Compound & Space group & Case & Functional & Remark & Result \\
\hline
β-Si3N4 & P63/m & vanadium (V, which isn't a vacancy) on Si's site, charge -2, spin 3/2, about Cs symmetry, nucleus: Si with 4 N at 1.63 to 1.76 Å, 2.95 Å from the atom with the most spin, mean of 2 alike & r2SCAN on HSE06 geometries & - & integrated spin magnetization in the atom's Voronoi volume 0.043 electrons \\
4H-carborundum & - & P–Cl complex (P$_{Si}$–Cl$_{C}$), 4H polytype, charge -1, spin 1/2, on the hexagonal site of C and the quasi-cubic site of Si, about C1 symmetry, nucleus: C with 4 Si at 1.88 to 1.90 Å, 4.42 Å from the atom with the most spin & r2SCAN on HSE06 geometries & - & integrated spin magnetization in the atom's Voronoi volume 0.016 electrons \\
ferroelectric orthorhombic hafnium(IV) oxide & - & H–Ti complex (H$_{i}$–Ti$_{Hf}$), charge 0, spin 1/2, about C1 symmetry, nucleus: Hf with 7 O at 2.05 to 2.30 Å, 3.37 Å from the atom with the most spin & r2SCAN on HSE06 geometries & the electron may be partly the host's own & integrated spin magnetization in the atom's Voronoi volume 0.003 electrons \\
monoclinic zirconium(IV) oxide & P2$_{1}$/c, #14 & Nb–F complex (Nb$_{Zr}$–F$_{O}$), charge +1, spin 1/2, on the O site with 3 Zr at a mean 2.09 Å, about C1 symmetry, nucleus: Zr with 7 O at 2.05 to 2.26 Å, 3.4 Å from the atom with the most spin & PBEsol on HSE06 geometries & - & integrated spin magnetization in the atom's Voronoi volume 0.006 electrons \\
ordered Hf$_{0.5}$Zr$_{0.5}$O$_{2}$ & Pc, #7 & F–Al complex (F$_{O}$–Al$_{Zr}$), polar orthorhombic phase, Hf and Zr in alternate (001) planes, charge -1, spin 1/2, on the O site with 1 Hf and 2 Zr at a mean 2.11 Å, about C1 symmetry, nucleus: Hf with 7 O at 2.05 to 2.25 Å, 3.44 Å from the atom with the most spin & PBEsol on HSE06 geometries & - & integrated spin magnetization in the atom's Voronoi volume 0.022 electrons \\
elemental silicon & - & Pt–Ga complex (Pt$_{Si}$–Ga$_{Si}$), charge 0, spin 1/2, about Cs symmetry, nucleus: Si with 1 Pt at 2.33 Å and 3 Si at 2.35 to 2.39 Å, 2.33 Å from the atom with the most spin, mean of 2 alike & r2SCAN on HSE06 geometries & - & integrated spin magnetization in the atom's Voronoi volume 0.063 electrons \\
hafnium(IV) silicate & I4$_{1}$/amd, #141 & vanadium dopant on a Hf site, charge -1, spin 1, about Cs symmetry, nucleus: Hf with 8 O at 2.10 to 2.29 Å, 3.52 Å from the atom with the most spin & DD-PBE0 on HSE06 geometries & - & integrated spin magnetization in the atom's Voronoi volume 0.002 electrons \\
rutile tin(IV) oxide & - & vacancy–Sb complex (v$_{Sn}$–Sb$_{Sn}$), charge -2, spin 1/2, about C1 symmetry, nucleus: Sn with 6 O at 2.04 to 2.09 Å, 3.98 Å from the atom with the most spin & HSE06 & not fully relaxed & integrated spin magnetization in the atom's Voronoi volume 0.000 electrons; PAW-sphere p spin population of the atom -0.001 electrons \\